First-principles data

formula  symmetry  case  functional  work function [eV]
(0 0 1) Sr2Au surface  Pnnm  6.7 Å thick film  DFT-r2SCAN  2.71